Calculated properties

| compound | space group | method | modulus of elasticity in shear [GPa] | E [GPa] |
|---|---|---|---|---|
| yttrium oxytungstate (Y₂WO₆) | P2/c | DFT-r2SCAN | 79 | 205 |
| Co₂NiPt | P4₂/mmc | DFT-r2SCAN | 108 | 278 |
| In6MoO12 | R-3 | DFT-r2SCAN | 80 | 209 |
| Cs4Hg3ZnIn4Te12 | C2/c | DFT-r2SCAN | 8 | 22 |
| Cs4Pd | Cmcm | r2SCAN+rVV10 | 2 | 4 |
| LiAg2SbSeS3 | Pc | DFT-r2SCAN | 12 | 33 |
| MnP-type nickel monogermanide | - | DFT-r2SCAN | 70 | 182 |
| K2Se3 | Cmce | DFT-r2SCAN | 19 | 47 |
| InIrSc₂ | Fm3̄m | r2SCAN+rVV10 | 42 | 113 |
| TcTiW₂ | Pmma | DFT-r2SCAN | 122 | 317 |
| Tl4BaSe7 | Pmn21 | r2SCAN+rVV10 | 6 | 16 |
| Ba3CaPd3Si20 | Pm-3n | DFT-r2SCAN | 32 | 85 |
| GaO₆ScTe | P4₂nm | DFT-r2SCAN | 101 | 259 |
| alpha-lead(II) orthovanadate | - | r2SCAN+U | 22 | 56 |
| Li₂P₂U | P3̄m1 | r2SCAN+rVV10 | 44 | 106 |
| Bi4TaV3O16 | C2 | r2SCAN+U | 38 | 102 |
| NiFeF4 | Cmmm | r2SCAN+U | 36 | 99 |
| BaAgN | P42/mmc | r2SCAN+rVV10 | 30 | 80 |
| Sb₂SnTe | R3m | r2SCAN+rVV10 | 24 | 57 |
| C₄Hf₃Sc | Pm3̄m | DFT-PBEsol | 162 | 393 |
| SiP2 | Pnnm | DFT-r2SCAN | 74 | 183 |
| As₂FeMn₅Se₂ | P4mm | DFT-r2SCAN | 18 | 44 |
| Li2MoSiN4 | I-4 | DFT-r2SCAN | 63 | 154 |
| BrDyI₃In | P1̄ | r2SCAN+rVV10 | 6 | 16 |
| BaOs₂P₂ | I4/mmm | DFT-r2SCAN | 53 | 136 |
| CCaN₂Nb₂ | P6₃/mmc | DFT-r2SCAN | 156 | 382 |
| Ge₇P₁₆Se₇ | Pm | r2SCAN+rVV10 | 14 | 37 |
| Ca₃Lu₂O₁₂Si₃ | Ia3̄d | DFT-r2SCAN | 68 | 175 |
| B₄C₂Ni₄ScZr | P4/mmm | DFT-r2SCAN | 80 | 215 |
| Ba2HgTeO6 | Fm-3m | r2SCAN+rVV10 | 39.7 | 108 |
| BNiW | Cmcm | DFT-PBEsol | 157 | 403 |
| B₄ScTi | P6/mmm | DFT-r2SCAN | 238 | 528 |